Compound, Space group, Theory, Result
L10 NiPd, -, MEAM (force field), shear modulus (Hill average) 66.09 GPa; Young's modulus (Hill average) 177.5 GPa; elastic constant C11 294.4 GPa; elastic constant C12 116.2 GPa; elastic constant C13 158.6 GPa; elastic constant C33 236.6 GPa
YNbSe4, P2/m, LDA, density of states within about 0.2 eV of the Fermi level 0.192 states/eV per atom